## clean (100)-oriented TiN surface, reaction [C6H5S]* + Mo(CO)6 → [C6H5S]Mo(CO)5* + CO at a full inhibitor layer of benzenethiol (bound by PhSH → C6H5S* + ½ H2; 2.8 per nm²), 1.78 nm² slab cell, gas phase at 10 Pa
transition-state theory on rev-vdW-DF2//r2SCAN+rVV10 results
remark: not checked against measurements; an unconfirmed saddle; with estimated vibrations
log10 kr (reverse reaction, kr in s⁻¹) at 250 °C: 6.7
log10 of the reactive sticking coefficient at 250 °C: -14.0

## Cu(111) (clean surface), reaction Hf(OiPr)4 → C12H27HfO4* + H* (by C-H scission; Hf(OiPr)4 = tetraisopropoxohafnium) at a full inhibitor layer of acetic acid (bound by AcOH → C2H3O2* + ½ H2; 6.7 per nm²), 1.48 nm² slab cell, gas phase at 10 Pa
transition-state theory on optB88-vdW//r2SCAN+rVV10 results
remark: not checked against measurements; a product has no bond to the surface, and might desorb; the inhibitors move aside, over an unknown barrier; with estimated vibrations
log10 kr (reverse reaction, kr in s⁻¹) at 250 °C: 4.7

## W(110) (clean surface), reaction C3H7O* → C3H7* + O* at a full inhibitor layer of isopropanol (bound by iPrOH → C3H7O* + ½ H2; 4.0 per nm²), supercell area of 1.48 nm²
transition-state theory on rev-vdW-DF2//r2SCAN+rVV10 results
remark: r2SCAN+rVV10 missed its lab check on layers' densities and losses; a higher saddle may lie on the way; an unconfirmed saddle; an upper limit; its electronic state is in doubt; the products may lie far above their lowest places; with estimated vibrations
log10 kr (reverse reaction, kr in s⁻¹) at 250 °C: 0.4

## amorphous Al2O3 with 7.2 OH per nm², reaction O-[C8H11O2Si]* + MoCl5 → O-MoCl4* + [C8H11O2Si]Cl at a full inhibitor layer of trimethoxy(phenyl)silane (bound by SiPh(OMe)3 + H* → SiC8H11O2* + CH4O; 1.8 per nm²), 1.11 nm² cell, gas at 10 Pa
transition-state theory on optB88-vdW//r2SCAN+rVV10 results
remark: not checked against measurements; a product has no bond to the surface, and might desorb; an unconfirmed saddle; one patch of a glass that a learned potential made; the slab has a lower form; with estimated vibrations
log10 kr (reverse reaction, kr in s⁻¹) at 400 °C: 4.9